Relaxed structures from a DFT study of W on Si's site at the C core of the 90° Shockley partial in SiC (F-43m)

They can include metastable forms and reference structures, such as a clean host or a free molecule. Learned potentials proposed many of the starting structures, and made any amorphous part.

The defect in the dipole's cell (C288Si287W, charge +2), relaxed in r2SCAN:
576
Lattice="15.0888 -15.1411 0.0158 16.9147 15.1411 -0.0209 0 0 12.3218" pbc="T T T"
C 15.712 -12.926 0.022
Si 17.46 -12.285 0.019
C 12.062 -10.405 0.019
C 17.395 -10.402 0.012
Si 13.845 -9.771 0.016
C 8.447 -7.875 0.02
C 13.826 -7.878 0.011
Si 15.61 -7.253 0.007
Si 10.246 -7.233 0.008
C 15.643 -5.362 0.004
Si 22.664 -4.844 0.002
Si 6.6 -4.699 0.015
Si 12.092 -4.712 0.003
C 27.807 -2.873 0.036
C 6.525 -2.806 0.012
C 12.193 -2.82 0.002
Si 2.873 -2.2 0.019
Si 14.035 -2.196 0
C 2.622 -0.311 0.038
C 14.295 -0.311 0.002
C 29.308 -0.323 0.017
Si 0.81 0.324 0.018
Si 27.486 0.289 0.026
Si 6.048 0.365 0.028
C 27.273 2.188 0.019
Si 23.551 2.772 -0.001
Si 29.06 2.841 0.007
Si 12.827 2.904 -0.005
C 18.157 4.732 -0.004
C 23.561 4.685 0.015
C 12.866 4.768 0
Si 25.363 5.346 0.004
Si 14.63 5.384 -0.002
Si 19.953 5.351 -0.001
C 9.338 7.239 -0.01
C 19.969 7.249 0.002
C 14.633 7.263 0.004
Si 11.099 7.857 0.012
Si 16.399 7.892 0
Si 21.756 7.885 0.007
C 11.067 9.728 0.033
C 16.358 9.78 0.002
C 21.731 9.787 0.001
Si 12.809 10.38 0.015
Si 18.124 10.409 -0.001
C 18.027 12.3 -0.003
Si 14.448 12.924 0.007
Si 24.401 -2.416 0.06
C 24.422 -0.558 0.141
Si 10.927 0.504 0.122
Si 8.802 0.51 1.182
C 20.032 -10.372 1.533
C 16.491 -7.885 1.547
C 21.774 -7.89 1.534
Si 18.259 -7.258 1.543
Si 23.545 -7.301 1.544
C 23.532 -5.451 1.547
C 18.285 -5.377 1.54
C 12.969 -5.345 1.549
Si 20.057 -4.773 1.538
Si 9.367 -4.663 1.514
Si 14.774 -4.726 1.545
C 20.139 -2.889 1.53
C 14.881 -2.833 1.544
C 9.407 -2.732 1.456
Si 21.915 -2.323 1.542
Si 11.333 -2.155 1.527
Si 16.7 -2.204 1.533
C 22.262 -0.456 1.494
C 16.951 -0.317 1.52
Si 18.786 0.307 1.49
Si 30.179 0.323 1.543
C 3.263 2.227 1.542
C 13.648 2.225 1.536
C 18.976 2.196 1.518
C 8.451 2.317 1.47
Si 20.811 2.794 1.52
Si 4.983 2.903 1.52
Si 15.429 2.856 1.533
Si 10.204 2.95 1.526
C 15.496 4.742 1.536
C 20.857 4.7 1.534
C 26.271 4.705 1.549
C 10.221 4.796 1.535
Si 6.697 5.397 1.508
Si 11.989 5.388 1.539
Si 17.276 5.371 1.535
C 22.672 7.247 1.548
C 11.985 7.252 1.548
C 17.29 7.262 1.539
Si 13.744 7.883 1.543
Si 19.07 7.89 1.539
C 13.705 9.764 1.548
C 19.039 9.787 1.54
Si 15.457 10.403 1.542
Si 20.819 10.427 1.54
C 15.361 12.291 1.538
Si 17.106 12.932 1.535
C 16.892 14.825 1.533
C 13.06 -12.925 1.566
Si 14.823 -12.289 1.564
C 14.744 -10.402 1.557
Si 11.16 -9.776 1.562
Si 16.51 -9.77 1.552
C 11.139 -7.87 1.553
Si 7.547 -7.23 1.562
Si 12.939 -7.243 1.552
C 7.55 -5.298 1.552
Si 25.272 -4.818 1.6
C 3.824 -2.816 1.563
Si 26.928 -2.26 1.59
Si 5.608 -2.153 1.573
C 26.636 -0.385 1.597
C 5.336 -0.263 1.617
C 11.739 -0.295 1.586
Si 3.476 0.344 1.572
Si 13.499 0.338 1.552
C 24.477 2.173 1.595
Si 26.377 2.807 1.565
Si 22.659 5.325 1.557
C 25.215 -2.932 1.651
W 24.462 0.213 1.854
C 9.091 -0.278 2.914
Si 8.595 -2.112 3.03
C 19.588 -0.339 3.041
Si 21.415 0.247 3.002
Si 7.582 2.95 3.019
C 7.582 4.798 3.043
C 15.72 -12.925 3.104
Si 17.468 -12.284 3.101
C 12.068 -10.402 3.102
C 17.398 -10.403 3.092
Si 13.849 -9.769 3.097
Si 19.151 -9.764 3.083
C 8.446 -7.879 3.101
C 13.829 -7.878 3.091
C 19.13 -7.894 3.082
Si 15.612 -7.252 3.087
Si 20.893 -7.284 3.077
Si 10.241 -7.224 3.091
C 15.646 -5.362 3.084
C 20.897 -5.429 3.079
C 10.257 -5.298 3.076
Si 22.661 -4.868 3.087
Si 12.082 -4.701 3.088
Si 17.43 -4.737 3.08
Si 6.651 -4.643 3.097
C 22.661 -3.045 3.087
C 27.836 -2.884 3.108
C 12.163 -2.801 3.094
C 17.536 -2.847 3.074
C 6.646 -2.673 3.097
Si 2.866 -2.201 3.097
Si 14.024 -2.19 3.085
Si 19.328 -2.229 3.067
C 2.63 -0.309 3.098
C 14.293 -0.305 3.101
C 29.347 -0.321 3.078
Si 0.826 0.325 3.089
Si 16.109 0.327 3.073
Si 27.528 0.304 3.09
Si 10.869 0.355 3.095
C 21.689 2.143 3.079
C 11.017 2.241 3.059
C 16.289 2.215 3.069
C 27.287 2.199 3.103
C 5.828 2.344 3.072
Si 18.093 2.842 3.061
Si 29.07 2.848 3.09
Si 12.794 2.862 3.071
C 12.847 4.741 3.077
C 18.162 4.735 3.07
C 23.564 4.669 3.113
Si 25.366 5.341 3.096
Si 9.345 5.4 3.07
Si 14.619 5.37 3.076
Si 19.959 5.355 3.073
C 9.338 7.252 3.075
C 14.626 7.252 3.08
C 19.978 7.262 3.077
Si 11.102 7.86 3.089
Si 16.395 7.886 3.079
Si 21.772 7.902 3.083
C 11.079 9.723 3.106
C 16.356 9.775 3.08
C 21.762 9.826 3.079
Si 12.821 10.374 3.092
Si 18.121 10.407 3.079
C 18.023 12.298 3.075
Si 14.468 12.924 3.078
Si 6.002 0.5 3.206
Si 23.542 2.746 3.187
Si 24.332 -2.375 3.26
C 23.813 -0.55 3.806
Si 8.12 0.515 4.271
C 22.311 -0.529 4.425
Si 14.823 -12.292 4.647
C 14.743 -10.404 4.639
C 20.033 -10.368 4.632
Si 11.16 -9.769 4.641
Si 16.51 -9.771 4.633
C 11.143 -7.866 4.63
C 16.49 -7.887 4.628
C 21.778 -7.886 4.618
Si 18.258 -7.258 4.622
Si 23.547 -7.291 4.633
Si 7.545 -7.231 4.641
Si 12.939 -7.242 4.63
C 18.283 -5.38 4.62
C 23.544 -5.437 4.637
C 7.549 -5.301 4.637
C 12.971 -5.347 4.624
Si 20.054 -4.777 4.617
Si 9.364 -4.665 4.628
Si 14.774 -4.728 4.623
C 20.125 -2.904 4.614
C 3.808 -2.832 4.631
C 14.882 -2.838 4.619
C 9.401 -2.734 4.626
Si 21.892 -2.354 4.609
Si 26.966 -2.264 4.647
Si 5.579 -2.156 4.634
Si 16.695 -2.204 4.612
C 26.765 -0.367 4.607
C 16.94 -0.318 4.606
Si 13.444 0.345 4.64
Si 18.749 0.314 4.581
Si 30.193 0.32 4.623
C 3.259 2.228 4.63
C 13.638 2.226 4.615
C 18.955 2.203 4.601
C 8.441 2.318 4.555
Si 20.78 2.815 4.604
Si 4.982 2.909 4.627
Si 10.198 2.907 4.596
Si 15.427 2.852 4.609
C 15.494 4.739 4.615
C 20.845 4.715 4.615
C 26.287 4.722 4.632
C 10.217 4.768 4.605
Si 22.65 5.337 4.639
Si 6.7 5.398 4.595
Si 11.984 5.377 4.617
Si 17.276 5.367 4.613
C 11.984 7.245 4.625
C 17.288 7.258 4.618
C 22.667 7.254 4.625
Si 13.745 7.875 4.622
Si 19.069 7.885 4.618
C 13.71 9.751 4.625
C 19.035 9.78 4.618
Si 15.46 10.399 4.622
Si 20.814 10.418 4.618
C 15.368 12.289 4.619
Si 17.112 12.931 4.618
C 16.912 14.826 4.614
C 13.058 -12.929 4.652
Si 25.298 -4.829 4.673
C 25.282 -2.973 4.721
Si 11.296 -2.156 4.651
C 5.183 -0.287 4.686
C 11.578 -0.27 4.69
Si 3.422 0.339 4.654
C 24.577 2.138 4.725
Si 26.362 2.826 4.657
Si 25.013 0.256 4.982
C 7.826 -0.289 5.985
Si 21.479 0.253 6.028
Si 19.322 -2.226 6.141
Si 8.321 -2.147 6.104
C 19.615 -0.342 6.086
Si 16.096 0.326 6.142
Si 27.577 0.27 6.141
C 16.28 2.213 6.15
C 21.689 2.153 6.119
Si 18.083 2.843 6.143
Si 7.588 2.935 6.107
C 7.581 4.786 6.128
Si 9.346 5.384 6.145
C 15.718 -12.926 6.189
Si 17.464 -12.283 6.184
C 12.059 -10.409 6.182
C 17.399 -10.398 6.174
Si 13.842 -9.773 6.179
Si 19.15 -9.745 6.165
C 8.443 -7.878 6.182
C 13.824 -7.88 6.172
C 19.137 -7.874 6.163
Si 15.609 -7.253 6.168
Si 20.905 -7.261 6.159
Si 10.242 -7.237 6.171
C 15.641 -5.363 6.165
C 20.924 -5.389 6.16
C 10.271 -5.325 6.156
Si 22.697 -4.8 6.174
Si 6.6 -4.699 6.176
Si 12.09 -4.714 6.164
Si 17.427 -4.737 6.159
C 22.751 -2.915 6.171
C 27.843 -2.911 6.181
C 6.525 -2.806 6.173
C 12.191 -2.821 6.162
C 17.529 -2.847 6.153
Si 2.875 -2.2 6.183
Si 14.031 -2.197 6.159
C 2.629 -0.311 6.205
C 14.291 -0.312 6.159
C 29.369 -0.334 6.164
Si 0.822 0.325 6.189
Si 6.047 0.365 6.191
C 27.276 2.165 6.189
C 5.876 2.253 6.151
C 11.069 2.344 6.151
Si 23.54 2.761 6.208
Si 29.055 2.838 6.177
Si 12.828 2.903 6.155
C 18.155 4.733 6.154
C 23.551 4.683 6.178
C 12.866 4.768 6.158
Si 25.354 5.338 6.171
Si 14.63 5.383 6.158
Si 19.951 5.353 6.157
C 9.341 7.235 6.152
C 14.633 7.261 6.163
C 19.967 7.251 6.16
Si 11.104 7.85 6.171
Si 16.399 7.89 6.16
Si 21.755 7.885 6.165
C 11.08 9.712 6.194
C 16.359 9.778 6.163
C 21.73 9.788 6.16
Si 12.825 10.358 6.168
Si 18.125 10.408 6.161
C 18.029 12.298 6.161
Si 14.471 12.911 6.163
Si 24.518 -2.331 6.31
Si 10.928 0.503 6.282
C 25.059 -0.51 6.766
Si 8.803 0.509 7.344
C 26.575 -0.492 7.522
C 9.407 -2.733 7.617
C 22.134 -0.39 7.607
Si 18.752 0.309 7.647
C 8.451 2.315 7.631
C 13.057 -12.932 7.73
Si 14.82 -12.293 7.727
C 14.741 -10.405 7.718
C 20.033 -10.372 7.694
Si 11.134 -9.799 7.721
Si 16.508 -9.771 7.713
C 11.13 -7.884 7.714
C 16.49 -7.886 7.708
C 21.775 -7.89 7.695
Si 12.93 -7.252 7.713
Si 18.259 -7.255 7.703
Si 23.545 -7.305 7.703
Si 7.544 -7.229 7.722
C 23.54 -5.459 7.707
C 12.964 -5.351 7.71
C 18.286 -5.373 7.699
C 7.549 -5.297 7.712
Si 20.059 -4.762 7.697
Si 9.366 -4.664 7.675
Si 14.769 -4.73 7.705
C 20.136 -2.877 7.685
C 3.823 -2.817 7.726
C 14.873 -2.836 7.704
Si 21.905 -2.284 7.688
Si 26.958 -2.33 7.726
Si 5.608 -2.153 7.736
Si 11.333 -2.156 7.688
Si 16.688 -2.206 7.692
C 11.741 -0.296 7.747
C 16.931 -0.318 7.679
Si 3.477 0.344 7.739
Si 13.501 0.337 7.713
Si 30.173 0.316 7.709
C 3.265 2.226 7.706
C 13.648 2.224 7.697
C 18.96 2.197 7.678
Si 26.269 2.733 7.72
Si 20.791 2.804 7.679
Si 4.984 2.903 7.683
Si 10.205 2.947 7.686
Si 15.43 2.854 7.695
C 15.495 4.741 7.698
C 20.848 4.707 7.694
C 26.245 4.669 7.706
C 10.222 4.791 7.695
Si 22.652 5.335 7.716
Si 6.697 5.397 7.668
Si 11.991 5.382 7.699
Si 17.276 5.369 7.697
C 11.988 7.243 7.709
C 17.289 7.26 7.702
C 22.667 7.254 7.706
Si 13.745 7.877 7.706
Si 19.07 7.889 7.702
C 13.707 9.756 7.714
C 19.038 9.786 7.703
Si 15.458 10.398 7.706
Si 20.818 10.426 7.701
C 15.364 12.285 7.705
Si 17.106 12.93 7.702
C 16.889 14.822 7.703
Si 25.288 -4.852 7.768
C 25.261 -3.011 7.845
C 5.337 -0.264 7.781
C 24.376 2.107 7.788
Si 23.875 0.233 7.956
C 9.093 -0.279 9.075
Si 21.327 0.261 9.15
Si 19.149 -9.764 9.244
C 19.129 -7.895 9.242
Si 15.607 -7.257 9.247
Si 20.891 -7.284 9.236
Si 10.238 -7.228 9.249
C 15.641 -5.367 9.243
C 20.895 -5.428 9.235
C 10.256 -5.3 9.236
Si 22.659 -4.865 9.234
Si 12.081 -4.703 9.249
Si 17.425 -4.739 9.238
C 22.662 -3.039 9.218
C 17.525 -2.85 9.232
Si 14.023 -2.192 9.248
Si 19.311 -2.23 9.222
Si 8.596 -2.112 9.191
C 19.539 -0.34 9.204
C 29.26 -0.332 9.212
Si 16.109 0.326 9.241
Si 27.389 0.268 9.175
C 11.018 2.239 9.221
C 16.288 2.213 9.234
C 21.658 2.151 9.239
C 27.243 2.166 9.241
C 5.829 2.343 9.233
Si 18.091 2.84 9.228
Si 29.037 2.825 9.237
Si 7.582 2.947 9.18
Si 12.795 2.861 9.234
C 12.847 4.739 9.24
C 18.161 4.733 9.235
C 7.582 4.795 9.203
Si 25.353 5.336 9.247
Si 9.345 5.394 9.23
Si 14.619 5.369 9.24
Si 19.958 5.354 9.238
C 9.338 7.243 9.235
C 14.625 7.252 9.246
C 19.978 7.261 9.241
Si 16.394 7.886 9.243
Si 21.77 7.904 9.244
C 16.354 9.775 9.247
C 21.762 9.827 9.24
Si 18.12 10.406 9.243
C 18.02 12.296 9.242
Si 14.452 12.919 9.239
C 15.718 -12.927 9.266
Si 17.466 -12.286 9.263
C 12.052 -10.419 9.259
C 17.396 -10.405 9.253
Si 13.837 -9.78 9.256
C 8.443 -7.88 9.26
C 13.823 -7.886 9.251
Si 6.651 -4.642 9.259
C 27.829 -2.892 9.282
C 12.162 -2.803 9.256
C 6.646 -2.672 9.258
Si 2.863 -2.202 9.261
C 2.623 -0.31 9.264
C 14.293 -0.306 9.266
Si 0.816 0.324 9.256
Si 10.87 0.354 9.257
Si 23.52 2.777 9.302
C 23.545 4.69 9.274
Si 11.106 7.841 9.253
C 11.086 9.692 9.275
Si 12.817 10.363 9.259
Si 24.34 -2.365 9.362
Si 6.004 0.499 9.369
C 23.817 -0.53 9.722
Si 8.12 0.514 10.431
C 22.31 -0.53 10.511
Si 21.882 -2.359 10.733
C 8.441 2.318 10.716
C 13.04 -12.934 10.801
Si 14.812 -12.298 10.802
C 14.736 -10.409 10.797
C 20.03 -10.371 10.792
Si 11.156 -9.772 10.797
Si 16.504 -9.775 10.792
C 11.142 -7.868 10.789
C 16.486 -7.89 10.788
C 21.773 -7.892 10.776
Si 18.254 -7.262 10.781
Si 23.542 -7.3 10.787
Si 7.545 -7.23 10.8
Si 12.938 -7.244 10.789
C 18.277 -5.383 10.778
C 23.532 -5.45 10.788
C 7.55 -5.301 10.798
C 12.971 -5.349 10.785
Si 20.047 -4.782 10.772
Si 25.286 -4.845 10.817
Si 9.365 -4.665 10.789
Si 14.774 -4.729 10.784
C 25.248 -2.991 10.848
C 20.116 -2.904 10.761
C 3.808 -2.833 10.793
C 14.883 -2.839 10.782
C 9.402 -2.734 10.787
Si 26.926 -2.265 10.811
Si 5.578 -2.156 10.795
Si 11.296 -2.156 10.812
Si 16.697 -2.206 10.777
C 26.677 -0.364 10.786
C 5.181 -0.288 10.847
C 16.946 -0.319 10.779
Si 3.421 0.338 10.814
Si 13.445 0.345 10.805
Si 18.757 0.311 10.761
Si 30.126 0.315 10.774
C 3.258 2.226 10.791
C 13.638 2.225 10.778
C 18.958 2.2 10.773
C 24.555 2.161 10.838
Si 20.783 2.809 10.771
Si 26.346 2.826 10.796
Si 4.981 2.907 10.787
Si 10.198 2.906 10.757
Si 15.428 2.851 10.774
C 15.494 4.739 10.778
C 20.846 4.711 10.783
C 26.283 4.721 10.786
C 10.217 4.767 10.767
Si 22.648 5.346 10.797
Si 6.698 5.393 10.754
Si 11.985 5.375 10.782
Si 17.276 5.367 10.776
C 11.983 7.241 10.794
C 17.289 7.257 10.781
C 22.666 7.259 10.79
Si 13.742 7.878 10.789
Si 19.069 7.885 10.781
C 13.703 9.759 10.798
C 19.035 9.779 10.78
Si 15.454 10.403 10.787
Si 20.814 10.418 10.78
C 15.353 12.296 10.786
Si 17.1 12.933 10.781
C 16.871 14.826 10.771
C 11.579 -0.27 10.853
Si 24.895 0.294 10.901
C 7.826 -0.288 12.145
Si 21.58 0.225 12.202
Si 19.145 -9.751 12.325
C 19.129 -7.883 12.323
Si 20.894 -7.277 12.317
C 20.901 -5.413 12.317
C 10.273 -5.323 12.317
Si 17.429 -4.737 12.32
C 22.674 -2.986 12.311
C 17.539 -2.847 12.316
Si 19.339 -2.23 12.303
Si 8.322 -2.147 12.264
C 19.67 -0.347 12.261
Si 16.102 0.325 12.31
C 21.723 2.136 12.289
C 16.283 2.213 12.315
C 5.876 2.253 12.311
C 11.069 2.345 12.313
Si 18.087 2.842 12.31
Si 7.588 2.935 12.268
C 7.58 4.786 12.289
Si 9.345 5.386 12.305
